Computed values

When LiCu2Ge (Fm-3m) is calculated with AM05, the energy of formation is -0.16 eV per atom.

We ran GGA-PBE on Al2CNTi4 (P-3m1) and found that its calculated band gap is 0.00 eV.